Calculated properties

Lu$_8$Te (P-62m); r2SCAN; average interband contribution to Im(ε) in the 800–2500 nm range: 19
NpMnKSe$_3$ (P2$_1$/m); r2SCAN+rVV10; d$_{NN}$(Mn–Se): 2.46 Å; d$_{NN}$(Np–Se): 2.89 Å; d$_{NN}$(K–Se): 3.31 Å
Hg$_2$BaLiF$_8$ (P-1); r2SCAN; cell volume per atom: 16 A^3/atom
Tb6TcO12 (R-3); HSE06 (remark: 4f levels left out); computed E$_g$^dir: 1.61 eV
Cr$_4$CoAgSe$_8$ (F-43m); r2SCAN; bulk modulus: 74 GPa
Fe$_4$WTi (F-43m); r2SCAN with spin–orbit coupling; titanium orbital moment m$_{orb}$ for S ∥ a: -0.027 μ_B; tungsten orbital moment m$_{orb}$ for S ∥ a: 0.095 μ_B; iron orbital moment m$_{orb}$ for S ∥ a: 0.053 μ_B
AlNi$_2$Ho$_2$ (Immm); r2SCAN; ρλ along the worst axis: 26.2 ×10⁻¹⁶ Ω m²
Zn$_2$AgY (Fm-3m); r2SCAN; real part of the relative permittivity at 633 nm: -7.4; imaginary relative permittivity (2nk) at 633 nm: 15
La3PtIn (C2/m); r2SCAN; 5s-projected electron count per In site in the occupied bands: 1.2; occupied In 5s band centre relative to E$_F$: -5.30 eV; 5p-projected electron count per In site in the occupied bands: 2.2; occupied In 5p band centre relative to E$_F$: -1.35 eV
SnGaPd$_4$Mn$_2$ (R-3m); r2SCAN; 3d-projected local density of states at the Fermi level per eV per manganese atom: 0.26; 4d-projected local density of states at the Fermi level per eV per palladium atom: 0.20; 4s-projected local density of states at the Fermi level per eV per gallium atom: 0.059; 4p-projected local density of states at the Fermi level per eV per gallium atom: 0.44; 5s-projected local density of states at the Fermi level per eV per tin atom: 0.068; 5p-projected local density of states at the Fermi level per eV per tin atom: 0.41
AuAgCa$_2$Sb$_2$ (Pm); r2SCAN+rVV10; 5p-projected electron count per Sb site in the occupied bands: 4.4; occupied Sb 5p band centre relative to E$_F$: -2.98 eV
Sn$_2$Y$_2$Sr$_2$O (I4/mmm); r2SCAN; EFG tensor eigenvalue V$_{zz}$ for Sn: -2.35 ×10²¹ V/m²; Sn quadrupolar asymmetry parameter η$_Q$: 0.00; EFG tensor eigenvalue V$_{zz}$ for O: 0.93 ×10²¹ V/m²; O quadrupolar asymmetry parameter η$_Q$: 0.00; magnitude of C$_Q$(O): 0.576 MHz; frequency of the uppermost O NQR line: 0.173 MHz